With BEEF-vdW, we obtain for Fe2ZnAl (I4/mmm) (non-spin-polarized) a computed bandgap of 0.00 eV.